{"compound": "Ni14 Sb1 Ti1", "space_group": "P4/mmm", "method": "r2SCAN meta-GGA", "magnitude of m_s(Ti) with SOC [μ_B]": 0.20, "net μ_spin (SOC) [μB per formula unit]": 6.44}
{"compound": "TlCeSiS4", "space_group": "P-1", "method": "r2SCAN+rVV10", "magnitude of m_s(Ce) with SOC [μ_B]": 0.98}
{"compound": "Ca1 O6 Pt1 Rh1", "space_group": "P-31c", "method": "r2SCAN meta-GGA", "magnitude of m_s(Pt) with SOC [μ_B]": 0.27, "magnitude of m_s(Rh) with SOC [μ_B]": 0.88, "magnitude of m_s(O) with SOC [μ_B]": 0.22, "net μ_spin (SOC) [μB per formula unit]": 2.88}
{"compound": "Cl6 Cs1 Cu1 Pu1", "space_group": "C2", "method": "r2SCAN+U+rVV10", "magnitude of m_s(Pu) with SOC [μ_B]": 3.68, "net μ_spin (SOC) [μB per formula unit]": 3.85}